Calculated properties

ωB97X-D3(BJ) predicts that WCl₆ + CH₃OH → W(CH₃O)Cl₅ + HCl (gas-phase protonolysis) has a distance between the newly bonded W and O atoms in the first product of 1.81 Å, a first-product Mayer bond order for the newly created W–O bond of 1.31, a charge on W in the first product from Hirshfeld population analysis of 0.62 e, a new H–Cl bond length in the second product of 1.28 Å and a MBO of the newly formed H–Cl bond in product 2 of 0.99.